DFT results

[DFT-HSE06] chalcopyrite-type CuPN2, point defect Au_{P}, on 1 of 8 sublattice sites (remark: doubtful: the cells may be in different spin or electronic states, so their differences needn't come from the stated change): calculated maximum bandgap in the neighbourhood of the Fermi energy = 2.525 eV, calculated highest occupied to lowest unoccupied eigenvalue gap = 0.106 eV